{"formula": "a-(In₂O₃)₀.₆₁₅(ZnO)₀.₂₉₁(Al₂O₃)₀.₀₉₄", "xc": "r2SCAN+rVV10", "remark": "a learned potential made the glass", "Cahill minimum lattice thermal conductivity at room temperature [W/(m·K)]": 0.91, "Cahill–Pohl κ_min(T → ∞) [W/(m·K)]": 1.0, "v_L [km s⁻¹]": 5.05, "v_T [km s⁻¹]": 2.51}
{"formula": "amorphous Al75Zr20Ti5 oxide", "xc": "r2SCAN+rVV10", "remark": "a learned potential made the glass; this method failed its lab check; its conductivities tend to be low", "Allen-Feldman thermal conductivity at 600 K [W/(m·K)]": 1.54}